Simulation summary

Task: estimate the SOGGA result for Co$_{4}$Ge$_{2}$Hf$_{3}$Si$_{2}$ (space group Immm, orthorhombic).
Answer: density of states within about 0.4 eV of the Fermi energy 0.654 states/eV per atom